Simulation summary

compound; space group; system; method; remark; result
Ba2PdGa3; Fmmm; -; GGA-PBEsol; -; mean density of states in a window of roughly ±0.4 eV centred on EF 0.730 states/eV per atom
V4Nb2MoWS16; Amm2; -; rVV10; -; "mean density of states in a window of roughly ±0.4 eV centred on EF 0.473 states/eV per atom; spin polarization near the Fermi level -18.09 %; maximum local spin moment 0.859 μ_B"
SrCa2Ni9; R-3m; -; r²SCAN; doubtful: the average over energy may be far from the value at the Fermi level itself, and can even change the other way; mean density of states in a window of roughly ±0.4 eV centred on EF 0.856 states/eV per atom
Ti2Rh2Co2ZnAl; Imma; -; WC; -; mean density of states in a window of roughly ±0.4 eV centred on EF 0.581 states/eV per atom
SrCaFeGeO6; P4_2/mmc; -; r²SCAN; -; "mean density of states in a window of roughly ±0.4 eV centred on EF 0.126 states/eV per atom; spin polarization near the Fermi level 61.04 %; maximum local spin moment 3.421 μ_B; ΔE vs. F-43m order -10.53 meV atom⁻¹"
Zr2Ti5C3N4; R3m; +1.2% biaxial strain in the (0001) plane; GGA-PBEsol; -; "mean density of states in a window of roughly ±0.4 eV centred on EF 0.317 states/eV per atom; ΔE vs. the undeformed cell 4.746 meV atom⁻¹; average in-plane stress (tensile positive) 6.183 GPa"
AuCuBr6; P-3; -; GGA-PBEsol; -; "mean density of states in a window of roughly ±0.4 eV centred on EF 0.835 states/eV per atom; ΔE vs. R-3 order 16.21 meV atom⁻¹"
Ba2ScSnO6; Fm-3m; -; r²SCAN; -; mean density of states in a window of roughly ±0.4 eV centred on EF 0.719 states/eV per atom
CsV2S2O; P4/mmm; -; LDA; -; "mean density of states in a window of roughly ±0.4 eV centred on EF 0.450 states/eV per atom; maximum local spin moment 1.522 μ_B"
KZr2PbO6; C2/c; -; GGA-PBEsol; -; mean density of states in a window of roughly ±0.4 eV centred on EF 0.219 states/eV per atom
Mg5Ir6Al; Immm; -; HSE; -; mean density of states in a window of roughly ±0.4 eV centred on EF 0.387 states/eV per atom
Pt2Ni3CoAl6; Amm2; -; rev-vdW-DF2; -; "mean density of states in a window of roughly ±0.4 eV centred on EF 0.473 states/eV per atom; spin polarization near the Fermi level -3.63 %; maximum local spin moment 0.402 μ_B"
VSn3S7Te; P3m1; -; rev-vdW-DF2; -; "mean density of states in a window of roughly ±0.4 eV centred on EF 0.433 states/eV per atom; spin polarization near the Fermi level 47.55 %; maximum local spin moment 1.222 μ_B"
Ta2W4C3N3; P3m1; -; TM; -; mean density of states in a window of roughly ±0.4 eV centred on EF 0.245 states/eV per atom
CuMoF6; P6_3/mmc; -; GGA-PBEsol; -; "mean density of states in a window of roughly ±0.4 eV centred on EF 0.501 states/eV per atom; spin polarization near the Fermi level 70.31 %; maximum local spin moment 0.747 μ_B"
Cr6FeCo5; Immm; -; r²SCAN; -; "mean density of states in a window of roughly ±0.4 eV centred on EF 0.848 states/eV per atom; spin polarization near the Fermi level 81.12 %; maximum local spin moment 1.798 μ_B"